compound; symmetry; system; method; remark; result
niobium; Im-3m; -; DFT-PBEsol; -; "density of states within about 0.2 eV of the Fermi level 1.467 states/eV per atom; mean Fermi velocity 5.771 10⁵ m/s"
NbMnGe4; -; (100) thin film, about 8 Å thick ({001} on the underlying tetragonal axes), with Pb for the outermost Ge; DFT (r2SCAN); -; "density of states within about 0.2 eV of the Fermi level 0.730 states/eV per atom; spin polarisation near the Fermi level -22.48 %; largest spin moment on one atom 3.379 μB"
indium monotelluride; -; (001) thin film, about 9 Å thick; DFT-PBE; -; density of states within about 0.2 eV of the Fermi level 0.421 states/eV per atom
ScVMnCo; P4mm; (110) surface, 6.2 Å film; AM05; doubtful; density of states within about 0.2 eV of the Fermi level 1.260 states/eV per atom
Cu3Sn; P63/mmc; -; rSCAN; -; density of states within about 0.2 eV of the Fermi level 0.247 states/eV per atom
hexagonal close-packed zinc; -; (0001) surface, 21.6 Å film; DFT-PBE; -; density of states within about 0.2 eV of the Fermi level 0.182 states/eV per atom
RhNiAs; P4/nmm; (100) surface, 3.6 Å film; DFT (r2SCAN); -; density of states within about 0.2 eV of the Fermi level 0.711 states/eV per atom
Ge2P2Te; P-3m1; sheet, 2 layers; PBE+D3(BJ); -; density of states within about 0.2 eV of the Fermi level 0.404 states/eV per atom
hafnium nitride; P6_3/mmc; (10-10) surface, 5.5 Å film; rVV10; doubtful; density of states within about 0.2 eV of the Fermi level 0.305 states/eV per atom
LaFeSi; P4/nmm; (100) surface, 12.1 Å film; DFT-PBEsol; doubtful; density of states within about 0.2 eV of the Fermi level 1.186 states/eV per atom
CuSnO2; P4mm; two-dimensional structure, 1 layer; LDA+U; doubtful; density of states within about 0.2 eV of the Fermi level 0.271 states/eV per atom
zinc-blende indium bismuthide; -; (110) surface, 7.1 Å film; DFT-PBE; doubtful; density of states within about 0.2 eV of the Fermi level 0.124 states/eV per atom
HfNb2; P-3m1; (11-20) surface, 7.1 Å film; DFT-PBEsol; -; density of states within about 0.2 eV of the Fermi level 1.492 states/eV per atom
MnP-type platinum monogermanide; -; (001) surface, 9.1 Å film; DFT-PBEsol; -; density of states within about 0.2 eV of the Fermi level 0.457 states/eV per atom
hcp Ir; P63/mmc; (0001) surface, 15.6 Å film; DFT-PBE; -; density of states within about 0.2 eV of the Fermi level 1.302 states/eV per atom
RhCuAl4; I422; (100) surface, 9.1 Å film; DFT-PBE; doubtful; density of states within about 0.2 eV of the Fermi level 0.396 states/eV per atom